ferroelectric orthorhombic hafnium(IV) oxide, complex of a carbon substitutional on oxygen and a vacant oxygen site, charge -4, at a 3-fold site of O, C1 symmetry, atom: the defect's C, with 4 Hf as neighbours
functional: r²SCAN
Einstein frequency along the stiffest axis (all other atoms fixed): 805 cm^-1
second-highest vibrational wavenumber from the single-atom partial Hessian (all other atoms frozen): 718 cm^-1
single-atom vibrational frequency in the softest direction with all other atoms frozen: 461 cm^-1

As dangling bond (backed by two Ga and one In) with O in place of the As near the interface of Al2O3 on In0.5Ga0.5As(110), lower In0.5Ga0.5As (110) face against Al2O3, interface 2, 1.0 Å into In0.5Ga0.5As
functional: HSE
remark: one site in one model; the defect moves or rebonds away from this site
net spin moment of the cell at charge -2: 0.00 μB
nearest-neighbor distance of the O atom, to Al, charge state -2: 1.825 Å
IAO charge on the oxygen atom (q = -2): -0.83 e

zinc blende ZnS (No. 216), phosphorus substitutional on zinc
functional: r2SCAN with HSE06 band edges
remark: such peaks were too low in GaN
E_em (radiative h⁺ capture, initial charge 0): 0.92 eV

beta-Ga2O3 (C2/m), Ti on Ga's site next to interstitial H, on the Ga site with 6 O neighbours at a mean 2.00 Å, net spin 0 μB at charge +2 and 1 μB at charge +1, in a metastable form at charge +1
functional: HSE06 + one-dimensional multiphonon theory
remark: the pair isn't bound at some charges; other routes probably dominate; such values missed their lab check badly, and real capture can be far faster
electron trapping cross-section at 300 K, direct multiphonon mechanism, trap charge +2 before capture: 2.9e-16 cm²
electron trapping cross-section at 150 K, direct multiphonon mechanism, trap charge +2 before capture: 6.3e-16 cm²
electron trapping cross-section at 450 K, direct multiphonon mechanism, trap charge +2 before capture: 1.7e-16 cm²
direct multiphonon electron capture coefficient at 300 K for the defect in charge state +2: 6.5e-09 cm³/s
apparent activation energy for thermally activated electron capture, from σ_n(T) near 300 K, capture at charge +2: -0.03 eV

gaseous Cu(tmeda)(C6F12O3) (C6F12O3 has SMILES [O-]C(OC([O-])(C(F)(F)F)C(F)(F)F)(C(F)(F)F)C(F)(F)F), from the P1 structure with 2 formula units per primitive unit cell
functional: rev-vdW-DF2
dipole moment: 14.26 D
d_avg(Cu–O): 1.898 Å
d_avg(Cu–N): 2.058 Å

V at the Σ3 (112)[1-10] symmetric tilt grain boundary in bcc Mo, one solute atom per 0.73 nm²
functional: r²SCAN
remark: not checked against measurements
free-surface segregation energy, ΔE_seg^FS, relative to substitutional solute in bulk Mo, for the lowest-energy site on either fracture surface (negative = segregation favored): -0.06 eV

gallium mononitride, complex of a boron substitutional on gallium and an indium substitutional on gallium, charge 0, C1 symmetry, local vibrational mode: the 3rd highest of 7 found about its light atoms
functional: HSE06 at r2SCAN's lattice
remark: the defect has a further local mode, which wasn't calculated; may lie within the host's longitudinal optical band
harmonic vibrational wavenumber: 770 cm^-1

h-boron nitride, complex of a magnesium substitutional on boron and a magnesium substitutional on boron, at the measured lattice, charge -1, spin 1/2, about C1 symmetry, nucleus: Mg with 4 N at 1.92 to 2.27 Å, part of the defect, 1.92 Å from the atom with the most spin
functional: DD-PBE0 on HSE06 geometries
remark: this charge is never the stable one
net unpaired spin inside the atomic Voronoi polyhedron: 0.015 electrons

gas-phase ion-pair formation e⁻ + Ge(hmds)2 → Ge(hmds)⁺ + hmds⁻ + e⁻, hmds: bis(trimethylsilyl)amido
functional: ωB97M-V//ωB97X-D3(BJ)
remark: not checked against measurements
E_th (thermochemical, 0 K): 6.63 eV

gas-phase silylation reaction V(N(CH3)2)4 + SiH4 → V(N(CH3)2)3(SiH3) + HN(CH3)2
functional: PW6B95-D3(BJ)//ωB97X-D3(BJ)
remark: not checked against measurements
molar reaction enthalpy Δ_rH at T = 298 K: 77.0 kJ/mol

reaction Ti(N(CH3)2)2Cl2* + SiCl3* → Ti(N(CH3)2)2Cl* + SiCl4* on Si/Ti-terminated Ti5Si3(0001)
functional: harmonic transition-state theory on rev-vdW-DF2
remark: this method missed its lab check on barriers; the program warned about an electronic state; the barrier may be far too high, as the path may not begin at the reactant's lowest pose; further bonds break past the saddle
log10 k_fwd (s⁻¹ per site, unit coverages) at 200 °C: -5.1
log10 k_fwd (s⁻¹ per site, unit coverages) at 300 °C: -2.0
log10 k_fwd (s⁻¹ per site, unit coverages) at 400 °C: 0.2
log10 k_b (s⁻¹ per site, unit coverages) at 300 °C: 6.1

the reaction HCHO* → HCO* + H* on Ru(0001) precovered with 11.8 F per nm², 1.02 nm² cell
functional: harmonic transition-state theory on RPBE//rev-vdW-DF2
remark: the barrier may be far too high, as the path may not begin at the reactant's lowest pose; any barrier to entering the layer is left out
common logarithm of the reaction probability per surface collision from the gas phase at 300 °C, layer blocking not included: -10.4

amorphous Ta3N5, reaction Ta-N + HBr → Ta-Br + H-N of one molecule with one Ta-N bond, mean over 3 typical bonds
functional: PBE0-D3(BJ) on r2SCAN+rVV10 geometries
remark: the same calculation in r2SCAN+rVV10 missed its lab check on reaction energies; a learned potential made the glass; the search is unsure in glasses with a metal; many such bonds gave no path; at some sites the attacked bond doesn't fully break; the energy may include a settling of the glass; at some sites the energy may include a settling of the glass
reaction energy ΔE referenced to the isolated molecule and the bare glass, negative if favorable: 1.65 eV

HCl-modified Si(100) (5.1 HCl nm⁻² added to the bare p(2×2) buckled-dimer surface), recoil ejection of H from the surface, H atom 0.81 Å below the topmost atom, with 1 H-Si bond to the surface, recoil along the outward surface normal, 1.18 nm² cell, 0 K
functional: RPBE on r2SCAN geometries
remark: the same calculation in r2SCAN missed its lab check on differences between elements' cohesive energies
ΔE for removal of neutral H to infinity (all atoms frozen): 3.43 eV

reaction Cu(hfac)(cod)* → Cu(CF3C(O)CC(CF3)O)(cod)* + H* on Al-terminated θ-CuAl2(001) precovered with 21.9 Cu per nm², 1.83 nm² cell, cod: 1,5-cyclooctadiene, hfac: hexafluoroacetylacetonate
functional: harmonic transition-state theory on RPBE//rev-vdW-DF2
remark: the surface itself rearranges; the layer rearranges into a lower form than its reference; an adsorbed state may be short-lived; it may split as it lands; the barrier may be far too high, as the path may not begin at the reactant's lowest pose; counts from the reactant's rearranged layer; the top may be too high, as its layer is in a higher form than the reactant's; the layer is metastable; may be too fast, as any rise to the separated fragments isn't counted; the reactant is unbound in this method, so this means little
log10 k_fwd (s⁻¹) at 200 °C: 0.4
log10 k_fwd (s⁻¹) at 300 °C: 2.4
log10 k_fwd (s⁻¹) at 400 °C: 3.8

zinc-blende GaP (F-43m), Si on Ga's site next to a vacancy of Ga, charge 0, spin 1, about Cs symmetry, nucleus: P with 4 Ga at 2.36 to 2.38 Å, 3.85 Å from the atom with the most spin, mean of 2 alike
functional: PBEsol on HSE06 geometries
net unpaired spin inside the atomic Voronoi polyhedron: 0.047 electrons

initially bare C-type (bixbyite) Y2O3(111) after HBr adsorption to a surface coverage of 4.6 per square nanometer, removal of one surface atom as H2O(g), in-plane supercell area: 1.94 nm2
functional: r2SCAN+rVV10
remark: not checked against measurements; a rebuilt layer, which a real surface needn't reach; an upper bound
energy cost of removal at the easiest site found, with any ligands abstracted from the surface: 1.47 eV

amorphous phase of In-Ga-Zn-O with 1:4:1 cation stoichiometry, O atom (bonded to 3 Ga; 2.95 Å from the defect) at interstitial H (charge +1; as a hydroxyl; nearest metals Ga at 2.4 Å, Ga at 2.4 Å, Ga at 2.8 Å, Zn at 2.9 Å and Ga at 3.0 Å)
functional: HSE06 on r2SCAN geometries
remark: such values missed their lab check; a learned potential made the glass
¹⁷O quadrupolar coupling constant C_Q: 6.98 MHz

zinc blende Al0.75Sc0.25N co-doped with 8.33% Zn and 8.33% Ti on the cation sites, fully relaxed, single Al28Sc12Ti4Zn4N48 SQS
functional: GGA-PBEsol
remark: not checked against measurements
ΔE vs. wurtzite (B4): 89.1 meV per formula unit

amorphous indium-gallium oxide (1:2 In:Ga), O atom (bonded to 3 Ga; 2.86 Å from the defect) at an O vacancy holding one H (charge +1; as H on metal; the missing O was bonded to 2 In and 1 Ga; nearest metals Ga at 1.7 Å, In at 2.1 Å, In at 2.3 Å, Ga at 3.4 Å and Ga at 3.5 Å)
functional: HSE06 on r2SCAN geometries
remark: such values missed their lab check; a learned potential made the glass
¹⁷O quadrupolar coupling constant C_Q: 6.22 MHz

a free-standing (011) film of 8 cation layers cut from non-polar orthorhombic (Pbcn) Hf0.5Zr0.5O2, indexed on a 4.9 × 5.7 × 5.2 Å cell, Hf and Zr in alternate planes, with 2 H2O taken up on each face per 38 Å² cell
functional: r2SCAN+rVV10
remark: not checked against measurements; it may have no barrier to the lower form; sensitive to the arrangement of H; only metastable
absolute vacuum-level difference between the two surfaces: 0.12 eV
ionization energy shift with respect to the bare film (referenced to the bulk band edge, average of both faces): -0.58 eV

gaseous CH2CCHNCH2, 10 Pa in 100 Pa of N2
functional: unimolecular rate theory on ωB97M-V//PBE0-D3(BJ)
remark: this method missed its lab check on main-group rates; faster routes may be missing
log10 of an upper bound on the total one-step unimolecular decomposition rate in s⁻¹ at 100 °C: -18.8
log10 of an upper bound on the total one-step unimolecular decomposition rate in s⁻¹ at 200 °C: -11.1
log10 of an upper bound on the total one-step unimolecular decomposition rate in s⁻¹ at 300 °C: -6.3
log10 of an upper bound on the total one-step unimolecular decomposition rate in s⁻¹ at 400 °C: -3.0
conservative (lower-bound) decomposition temperature, total one-step unimolecular rate of 0.01 s⁻¹: 445 °C

Ca on Ga's site with added H near the interface of Al2O3 on GaN(0001), 3.3 Å into the GaN from interface 1, the Ga face, (0001), of GaN against Al2O3
functional: HSE
remark: one site in one model; its depth differs with its charge; not checked against measurements
H binding energy, interstitial reference 5.1 Å into the GaN (positive = bound), E_F at the GaN midgap: 1.67 eV
E_bind(H) w.r.t. H_i 5.1 Å into GaN, positive if bound, E_F at CBM(GaN): 0.98 eV

gaseous Mo(PhEt), name: (ethylbenzene)molybdenum
functional: G0W0@ωB97X-D3(BJ)//ωB97X-D3(BJ)
remark: not checked against measurements
negative of the energy of occupied level 13 relative to vacuum, counted from the highest, degenerate levels grouped: 14.6 eV
negative of the energy of occupied level 14 relative to vacuum, counted from the highest, degenerate levels grouped: 15.3 eV
negative of the energy of occupied level 15 relative to vacuum, counted from the highest, degenerate levels grouped: 15.3 eV
negative of the energy of occupied level 16 relative to vacuum, counted from the highest, degenerate levels grouped: 16.6 eV
negative of the energy of occupied level 17 relative to vacuum, counted from the highest, degenerate levels grouped: 18.5 eV
negative of the energy of occupied level 18 relative to vacuum, counted from the highest, degenerate levels grouped: 19.2 eV